crystal; symmetry; system; functional; result
BaIn2; Imma; +1.5% biaxial strain in the (001) plane, other dimensions held; HSE; calculated electronic band gap 0.00 eV
CsSn2F5; I4/mmm; -; PET-MAD-S 1.6 (machine-learned potential); formation enthalpy -2.55 eV/atom